Calculated properties

Formula; System; Theory; Remark; Result
otherwise hydrogen-passivated GaN(0001) with an in-plane strain of +3.0%; "reaction NH3(g) + CH3* → NH2* + CH4(g) (exchange with a surface group; the molecule's H atom bonds to the surface group's C atom, and the rest of the molecule stays on the surface) at a surface Ga atom, 3/4 ML H, with an H-terminated Ga neighbour, 1.11 nm² supercell"; transition-state theory on ωB97M-V//r2SCAN+rVV10; not checked against measurements; "log10 of the reaction rate per free site in s⁻¹ from the gas at 1 Torr and 700 °C 3.4; log10 of the reaction rate per free site in s⁻¹ from the gas at 1 Torr and 900 °C 3.2; log10 of the reaction rate per free site in s⁻¹ from the gas at 1 Torr and 1100 °C 3.1; log₁₀ of the first-order rate constant for reaction from the adsorbed state, in s⁻¹, at 700 °C 4.9; log₁₀ of the first-order rate constant for reaction from the adsorbed state, in s⁻¹, at 900 °C 6.3; log₁₀ of the first-order rate constant for reaction from the adsorbed state, in s⁻¹, at 1100 °C 7.3"
solid Cu(C14H20O2)2 (C14H20O2 has SMILES CC(C)(C)C1=CC=C(C(C)(C)C)C(=O)C1=O); molecular crystal, space group P21/c, 2 formula units per primitive cell; rev-vdW-DF2; -; "ρ 1.254 g/cm3; lattice parameter along the unique axis 11.503 Å"